Q: What does an optimally tuned hybrid (PBE-based) give for Ca7Cd2S6Se3 in P-3m1?
A: The tuned short-range exact-exchange mixing parameter is 26.6 % and the position variance ⟨r²⟩ − ⟨r⟩² of the tuning Wannier function is 3.15 Å².